Computed values

1. Si5C2Ge3 (R3m), +4.5% shear strain between [11-20] and [1-100]: MACE-MPA-0 (machine-learned potential) E_strain 2.492 meV/atom, τ 1.064 GPa
2. NiPt3Si8 (Pm-3m, No. 221), under biaxial strain of +1.2% in the (110) plane: AM05 (remark: doubtful) E_strain 1.109 meV/atom
3. In5GaAl2N2P6 (Cm, No. 8), -1% [001] uniaxial strain: DFT-r2SCAN E_strain 0.665 meV/atom, tension-positive uniaxial stress -0.970 GPa
4. NbP2 (C2/m), -1% biaxial strain in the (010) plane: SG4 E_strain 4.387 meV/atom, mean in-plane normal stress in the tension-positive convention -4.391 GPa
5. Ga2B2P3Sb (R3m, No. 160), +4.5% equibiaxial strain in (0001), other strain components zero: DFT-PBEsol E_strain 48.19 meV/atom, mean in-plane normal stress in the tension-positive convention 8.989 GPa
6. SmIr3B (Pm-3m, No. 221), under biaxial strain of -0.75% in the (001) plane: PET-OMat-S (machine-learned potential) E_strain 2.305 meV/atom, mean in-plane normal stress in the tension-positive convention -3.239 GPa
7. dipotassium trisulfide (Cmc21, No. 36), +0.8% [100] uniaxial strain: SevenNet-0+D3(BJ) (machine-learned potential) E_strain 0.084 meV/atom, tension-positive uniaxial stress 0.129 GPa
8. Sc4In2GaN7 (I4mm), +2.4% uniaxial strain along [001]: PET-OMAD-S (machine-learned potential) E_strain 4.389 meV/atom, tension-positive uniaxial stress 4.973 GPa
9. TiCo5 (F-43m, No. 216), under biaxial strain of +0.75% in the (001) plane: DFT-PBEsol E_strain 1.058 meV/atom, mean in-plane normal stress in the tension-positive convention 2.322 GPa
10. Ti6ZnGa (Pm-3, No. 200), under biaxial strain of +1.5% in the (001) plane: PET-OMat-S (machine-learned potential) E_strain 5.930 meV/atom, mean in-plane normal stress in the tension-positive convention 3.729 GPa
11. Pb3O4 (P42/mbc), +1% biaxial strain in the (100) plane: DFT-PBEsol E_strain 0.375 meV/atom, mean in-plane normal stress in the tension-positive convention 0.415 GPa
12. Sc3GaAl4N8 (Cm), +1% biaxial strain in the (010) plane: DFT-r2SCAN E_strain 2.222 meV/atom, mean in-plane normal stress in the tension-positive convention 3.130 GPa
13. Pd2Si5GeP4 (P1), -3% uniaxial strain along [010]: CHGNet 0.3.0 (machine-learned potential) E_strain 2.102 meV/atom, tension-positive uniaxial stress -1.246 GPa
14. BaAl4O7 (C2/c, No. 15), [001] axis strained by +3.6%, remaining dimensions unchanged: DFT-PBEsol (remark: doubtful: two programs disagree under PBEsol) E_strain 10.00 meV/atom
15. lithium tetraselenophosphate (Pmn21, No. 31), under biaxial strain of -0.8% in the (010) plane: DFT-PBEsol E_strain 0.316 meV/atom, mean in-plane normal stress in the tension-positive convention -0.277 GPa
16. Co10NiPtAl4 (Imm2, No. 44), -3% [100] uniaxial strain: EAM (force field) E_strain 3.810 meV/atom, tension-positive uniaxial stress -3.471 GPa